the aqueous reaction Si(OH)(CH3)2(OSi(OH)3) + H3PO4 → Si(OH)(CH3)2(OP(O)(OH)2) + Si(OH)4, undissociated molecules at 1 mol/L in pure water, no explicit solvent; PBE0-D3(BJ)/SMD//B3LYP-D4 (remark: checked against only a few measurements); ΔG of reaction (25 °C) 0.1 kJ/mol